Computed values

With HSE06, we obtain for NaClO3 [P213] a computed lowest direct bandgap of 7.52 eV.

Calculations on rhombohedral LiPbBr$_{3}$ [R3c, No. 161] with r2SCAN+rVV10 yield a crystal density of 5.25 g/cm^3, an energy relative to competing phases of 26 meV/atom and a cohesive energy E$_{c}$ of 3.12 eV per atom.

Calculations on WS2, doped with 10^19.7 cm⁻³ Ta, grown at 800 °C with anion share 0.7 with VASP (PBEsol with hybrid band edges) yield a log10 hole carrier concentration (cm-3) of 18.38, an acceptor level E$_{A}$ of 0.203 eV, a log10 dopant solubility [cm^-3] of 20.50 and a dopant supersaturation of -0.461 eV.

With HSE06+D3, we obtain for orthorhombic TlSn$_{2}$O$_{2}$Br [Cmcm, No. 63] an atomic volume of 25.2 Å³ per atom.